Simulation summary

Calculations on a cadmium dopant on a lead site (Cd<sub>Pb</sub>) in α-PbO [#129] (substituted fraction x = 1/16) with r2SCAN+rVV10 yield a substitution energy of 0.9 eV.
With r2SCAN+rVV10, we obtain for a molybdenum dopant on a vanadium site (Mo<sub>V</sub>) (next to 4 Co, 6 Ga and 4 V) in V<sub>3</sub>Co<sub>2</sub>Ga<sub>2</sub> intermetallic [#166] (substituted fraction x = 1/12) (remark: doubtful: it includes the strain energy of another functional's geometry) a substitution energy of 0.5 eV.
With SCAN+rVV10, we obtain for an yttrium dopant on a magnesium site (Y<sub>Mg</sub>) in NiAs-type MgTe (substituted fraction x = 1/18) (remark: doubtful: it includes the strain energy of another functional's geometry) a substitution energy of -0.8 eV.
Calculations on a lithium dopant on a palladium site (Li<sub>Pd</sub>) in RhPdAgIn intermetallic [#216] (substituted fraction x = 1/8) with MACE-MPA-0 (machine-learned potential) yield a substitution energy of -0.2 eV.
Calculations on an indium dopant on a magnesium site (In<sub>Mg</sub>) (site 1 of 2) in beta-MgMoO<sub>4</sub> (substituted fraction x = 1/4) with r2SCAN yield a substitution energy of 4.5 eV.
With PBEsol, we obtain for S substituting for P (site 2 of 2) in Al7P4As3 [R3] (1 in 12) a substitution energy of 0.1 eV.
With optB88-vdW, we obtain for a tin dopant on a zinc site (Sn<sub>Zn</sub>) (next to 8 Mg and 4 Zn) in Mg<sub>5</sub>Zn<sub>3</sub> intermetallic [#12] (substituted fraction x = 1/12) (remark: doubtful: it includes the strain energy of another functional's geometry) a substitution energy of 0.6 eV.
Calculations on an arsenic dopant on an antimony site (As<sub>Sb</sub>) in chalcopyrite ZnSiSb<sub>2</sub> (substituted fraction x = 1/32) with r2SCAN+SOC (remark: doubtful: it includes the strain energy of another functional's geometry) yield a substitution energy of -0.3 eV.